When the Mg₇Sn (114) surface (I4/mmm) (top layer Mg₇Sn, then Mg₇Sn) is calculated with DFT (r2SCAN), the specific surface energy is 0.57 J m-2.
When an Al(Zn) center in Cd₂ZnS₃ (Imm2) (at the defect's most favorable μ limit) is calculated with r²SCAN with HSE06 band edges, the energy of defect formation with the Fermi level at the gap centre is -0.68 eV.